Ga dangling bond with two As and one O back-bond near the Al$_{2}$O$_{3}$/Ga-terminated GaAs(001) interface, 0.5 Å into the GaAs from interface 2, the lower cation-terminated (001) face of GaAs against Al2O3, total charge +1, reaction: Ga-H + H in a bond of the channel → bare Ga + H2; r²SCAN + transition-state theory with a kT/h prefactor (remark: one path at one site in one model; the bonds that change differ from those named; the reactants have a lower arrangement; not checked against measurements); log10 of the forward rate constant (s⁻¹) from the ZPE-corrected barrier at 125 °C: 5.0; log10 of the forward rate constant (s⁻¹) from the ZPE-corrected barrier at 400 °C: 8.4
Si4O5N2 on Si(001), Si dangling bond (backed by three Si, a model of the Pb1 centre) near the interface, 1.0 Å into the Si from interface 2, total charge -1, reaction: Si-H + H in a bond of the channel → bare Si + H2; HISS + transition-state theory with a kT/h prefactor (remark: one path at one site in one model; the bonds that change differ from those named; the same calculation in HSE06 missed its lab check); log10 of the forward rate constant (s⁻¹) from the ZPE-corrected barrier at 125 °C: -6.8; log10 of the forward rate constant (s⁻¹) from the ZPE-corrected barrier at 400 °C: 1.5; log10 of the reverse-reaction rate per second with zero-point vibrational energy correction, 125 °C: 5.9; log10 of the reverse-reaction rate per second with zero-point vibrational energy correction, 400 °C: 9.0
regular Al-O bond near the interface of Al2O3 on As-terminated In0.5Ga0.5As(001), 1.0 Å into the amorphous Al2O3 from interface 1, the upper As-terminated (001) face of In0.5Ga0.5As against Al2O3, total charge 0, reaction: Al-O + H2O → Al-OH + H-O; RPBE + transition-state theory with a kT/h prefactor (remark: one path at one site in one model; the bonds that change differ from those named; the reactants have a lower arrangement; not checked against measurements); log10 of the forward rate constant (s⁻¹) from the ZPE-corrected barrier at 125 °C: 3.2; log10 of the forward rate constant (s⁻¹) from the ZPE-corrected barrier at 400 °C: 7.4
Ge dangling bond back-bonded to three Ge atoms near the GeO$_{2}$/Ge(001) interface, 1.5 Å into the Ge from interface 2, total charge 0, reaction: Ge• + HF → Ge-F + H; HISS + transition-state theory with a kT/h prefactor (remark: one path at one site in one model; the released atom ends up bonded, not free; more than one step, with one saddle converged; the reactants have a lower arrangement; not checked against measurements); log10 of the forward rate constant (s⁻¹) from the ZPE-corrected barrier at 125 °C: -1.0; log10 of the forward rate constant (s⁻¹) from the ZPE-corrected barrier at 400 °C: 4.9
N-Ga3 dangling bond near the polar GaN/Si$_{3}$N$_{4}$ interfaces, 0.9 Å into the GaN from interface 2, the N face, (000-1), of GaN against Si3N4, total charge 0, reaction: N• + H2 → N-H + H; LC-ωPBE + transition-state theory with a kT/h prefactor (remark: one path at one site in one model; the released atom ends up bonded, not free; an end point may not be fully relaxed; more than one step, with one saddle converged; not checked against measurements); log10 of the forward rate constant (s⁻¹) from the ZPE-corrected barrier at 125 °C: 9.0; log10 of the forward rate constant (s⁻¹) from the ZPE-corrected barrier at 400 °C: 10.9
oxygen vacancy near the interface of silicon (001) with SiO$_{2}$, 0.0 Å into the Si from interface 1, total charge 0, reaction: Si-Si + HF → Si-F + H-Si; RPBE + transition-state theory with a kT/h prefactor (remark: one path at one site in one model; an end point may not be fully relaxed; more than one step, with one saddle converged; the path dips below its start; the reactants have a lower arrangement; not checked against measurements); log10 of the forward rate constant (s⁻¹) from the ZPE-corrected barrier at 125 °C: -4.1; log10 of the forward rate constant (s⁻¹) from the ZPE-corrected barrier at 400 °C: 3.1
trivalent silicon center bonded to two Si and one O near the interface of (001) silicon with a SiO$_{2}$ interlayer capped by HfO$_{2}$ (model 2), 0.5 Å into the Si from interface 1, the upper (001) face of Si against SiO2, total charge 0, reaction: Si• + H2 → Si-H + H; r²SCAN+rVV10 + transition-state theory with a kT/h prefactor (remark: one path at one site in one model; the released atom ends up bonded, not free; the same calculation in HSE06 missed its lab check); log10 of the forward rate constant (s⁻¹) from the ZPE-corrected barrier at 125 °C: 4.0; log10 of the forward rate constant (s⁻¹) from the ZPE-corrected barrier at 400 °C: 7.8; log10 of the reverse-reaction rate per second with zero-point vibrational energy correction, 125 °C: -7.3; log10 of the reverse-reaction rate per second with zero-point vibrational energy correction, 400 °C: 1.2
a Si dangling bond (backed by two O and one Si) near the interface of SiO2 on Si0.75Ge0.25(110) strained to Si, 1.4 Å into the amorphous SiO2 from interface 1, total charge 0, reaction: Si• + NH3 → Si-NH2 + H; LC-ωPBE + transition-state theory with a kT/h prefactor (remark: one path at one site in one model; the released atom ends up bonded, not free; an end point may not be fully relaxed; more than one step, with one saddle converged; not checked against measurements); log10 of the forward rate constant (s⁻¹) from the ZPE-corrected barrier at 125 °C: 10.8; log10 of the forward rate constant (s⁻¹) from the ZPE-corrected barrier at 400 °C: 11.9